Calculated properties

MACE-MPA-0 (machine-learned potential) predicts that a neutral oxygen interstitial defect ($\mathrm{O_{i}}$) in LiAcSbH (space group P3m1) (32 atoms per supercell, pure elements as reference) (remark: doubtful) has a formation energy of -3.33 eV.
DFT-HSE06 predicts that a (10-10) film of Mg3RhCu2In3 (about 13 Å thick (on the ordered crystal's own axes)) has a calculated band gap of 0.00 eV.
PBEsol+SOC gives C substituting for O (site 3 of 3) in CaV2O6 (space group C2/m) (1 in 18) a net spin moment of the cell of 1.997 μB and a largest orbital moment on one atom, in size of 0.002 μB.
DFT-PBEsol predicts that RbAu3Se2 (space group P-3m1) has a calculated band gap of 1.05 eV.
DFT-HSE06 gives a (001) film of trinickel phosphide (thickness ~10 Å, Co replacing the outermost Ni atoms) a calculated band gap of 0.00 eV.
DFT-r2SCAN gives the (110) surface of RuPt$_{2}$Ni$_{2}$Al$_{5}$ (space group P4mm) (4.2 Å thick film) a calculated band gap of 0.00 eV.
DFT (LDA) predicts that NiCu$_{3}$ (space group P4/mmm) (remark: doubtful: it includes the strain energy of another functional's geometry) has a formation energy of 0.02 eV/atom.
DFT-PBEsol predicts that a cadmium-on-silver substitution (CdAg) in SrPtAgGa$_{2}$ (space group Cmme) (1 in every 6 substituted) has a substitution energy of -0.05 eV.
DFT (LDA) gives the (100) surface of BaMgAu$_{2}$Zn (space group I$\bar{4}$m2) (6.5 Å thick film) (remark: doubtful: it includes the strain energy of another functional's geometry) a surface energy of 1.11 J/m2.
DFT-HSE06 gives an aluminum-on-magnesium substitution (AlMg) in MgZrCo$_{4}$ (space group F$\bar{4}$3m) (1 in every 4 substituted) a density of states within about 0.4 eV of the Fermi level of 0.363 states/eV per atom, a spin polarisation near the Fermi level of 7.05 % and a largest spin moment on one atom of 1.984 μB.
DFT-r2SCAN gives TiCuNiAl (space group F$\bar{4}$3m) a density of states within about 0.4 eV of the Fermi level of 0.489 states/eV per atom.
r²SCAN+rVV10 predicts that the (110) surface of MgSc$_{5}$Ni$_{4}$ (space group P4/mmm) (8.9 Å thick film) has a density of states within about 0.2 eV of the Fermi level of 0.703 states/eV per atom.